r2SCAN meta-GGA run on N_O point defect close to the interface of amorphous Al2O3 on amorphous InGaZnO4, 0.2 Å into the amorphous InGaZnO4 from interface 1 (remark: one site in one model; shallow levels aren't counted; includes a wider rearrangement of the stack; its depth differs with its charge) finished: equilibrium charge state for EF = E_VBM of a-InGaZnO4 = 5 e
r2SCAN meta-GGA run on In_Si point defect close to the interface of amorphous SiO2 on amorphous InGaZnO4, 0.2 Å into the amorphous SiO2 from interface 1, at a site bonded to 4 O (remark: one site in one model; shallow levels aren't counted) finished: equilibrium charge state for EF = E_VBM of a-InGaZnO4 = 0.00 e, stable charge state with the Fermi level at the conduction band minimum of a-InGaZnO4 = -1 e